First-principles data

HISS run on an O vacancy near the interface of Al2O3 on Al0.25Ga0.75N(0001), 3.2 Å into the amorphous Al2O3 from interface 2, the N face, (000-1), of Al0.25Ga0.75N against Al2O3, at a site bonded to 3 Al (remark: one site in one model; the same calculation in HSE06 missed its lab check) finished: Fermi level position above the Al0.25Ga0.75N VBM where the stable charge state changes between +1 and 0 = 4.04 eV
DD-r²SCAN run on zinc-blende SiGe [F-43m], Ta on Si's site, an ordered alloy, in its lowest form at each charge (remark: not checked against measurements) finished: trace of the relaxation volume tensor for q = +1, EF at the VBM = -2.2 Å^3, charge-state +1 relaxation volume, Fermi level pinned to the conduction band edge = -4.8 Å^3, lower bound over defect orientations of the formation energy change per unit tensile biaxial strain in the (001) plane, charge +1, Fermi level at VBM = -32 meV/%, upper bound over defect orientations of the formation energy change per unit tensile biaxial strain in the (001) plane, charge +1, Fermi level at VBM = 110 meV/%, strain derivative of the defect formation energy for uniaxial stress along [110] (tensile strain positive), charge state +1, EF at the VBM, minimum over defect orientations = -69 meV/%, max ∂E_form/∂ε for [110] uniaxial stress, tension positive, maximum taken over orientations, charge state q = +1, εF = VBM = 94 meV/%
r2SCAN run on amorphous 3:1:1 indium-gallium-zinc oxide, O atom (bonded to 3 In and 1 Ga; 3.03 Å from the defect) at interstitial H (charge -1; as H on metal; nearest metals In at 1.8 Å, Zn at 1.9 Å, Ga at 2.7 Å, In at 2.9 Å and In at 3.3 Å) (remark: not checked against measurements; a learned potential made the glass; usually not the lowest form at this charge; without the cell's charged background, about 0.2 eV higher per unit of positive charge; with the core hole its sign may differ) finished: initial-state oxygen 1s core-electron binding energy minus its mean value in the film without defects = 0.04 eV, initial-state contribution to the O 1s binding energy shift, referenced to the same atom with no defect present = -0.22 eV
RPBE run on C at the coincidence heterointerface of Rh(111) on Si-terminated 3C-SiC(111), 0.75 nm² of interface per solute atom, surface cell ratio 4:3, relative rotation 30°, residual SiC strain 0.7% / 0.7% (remark: not checked against measurements; an idealized interface, with no sites tried inside the SiC) finished: min E_seg vs. interstitial solute in bulk Rh (E_seg < 0: segregation favored) = -0.36 eV